First-principles data

Formula, Case, Functional, Remark, Result
4H-SiC, "molybdenum on the silicon site, 1×10²⁰ cm⁻³ neutral defects on silicon k sites in 4H, 2 unpaired spins each", PBEsol (partly with r2SCAN force constants) + T-matrix and Boltzmann transport, "the same calculation in r2SCAN missed its lab check; leaves out scattering by the defect's spin or reorientation; from a small supercell, whose images affect the defect strongly", "κ_L (⊥ c, 300 K) 164 W m⁻¹ K⁻¹; phonon thermal conductivity parallel to the c-axis at room temperature 142 W m⁻¹ K⁻¹"
amorphous InGaZnO4 (cooled at 3 K/ps), "In atom (neighbours O at 2.07, 2.08, 2.15, 2.19 and 2.30 Å; nearest metal Ga at 3.04 Å; 4.04 Å from the defect) at an O vacancy (charge +1; the missing O was bonded to 1 In, 1 Ga and 1 Zn; nearest metals Ga at 1.9 Å, In at 2.1 Å, Zn at 2.2 Å, Ga at 3.6 Å and Ga at 3.7 Å)", LAK on r2SCAN geometries, a learned potential made the glass; this form is never the stable one in HSE06, site-projected s spin magnetisation (PAW sphere) 0.001 electrons; p-orbital spin population in the atom's PAW sphere -0.001 electrons; d component of the site-projected spin magnetisation (PAW sphere) 0.000 electrons
clean Si-Co-Si trilayer-terminated CoSi2(111), "Cl atom (bonded to Si; one of 2 alike) of intact adsorbed SiCl2, adsorbate coverage of 0.91 per nm²", r2SCAN+rVV10, -, Cl–Si bond length 2.06 Å; z − z(top heavy atom of the adsorbate-free surface) 2.9 Å
5-cation-layer unsupported (110) slab of polar Pmn2_1 HfO2, "clean surfaces, biaxial strain ε = -3%, indices of the 3.4 × 5.1 × 3.8 Å bulk cell", r2SCAN+rVV10, the same calculation in HSE06 missed its lab check; the k-mesh can miss a band edge, E_vac − E_VBM(bulk) averaged over both surfaces 7.52 eV